Calculated properties

Within DFT-r2SCAN, the recoil ejection of AlF from the surface of OH-terminated a-Al₂O₃, reconstructed, then dosed with HF at 3.6 nm⁻² (collective kick of the AlF unit (shared ligands in) along the surface normal, outward, 5 Al–O and 1 F–Al bonds to the surface, Al at −3.63 Å relative to the highest atom, 1.11 nm² cell, 0 K) (remark: a learned potential made the glass) is found to have a mean length of its Al–O bonds with the surface prior to the kick of 1.93 Å, a bond length d_F–Al to the substrate before the impulse of 1.89 Å, an Al-F bond length within the group before the kick of 1.83 Å, a total Bader charge of the group before recoil of 1.63 e, an initial Bader charge of the Al recoil atom of 2.52 e and an average net atomic charge (Bader) per Al atom bonded to it before the recoil is applied of 2.52 e.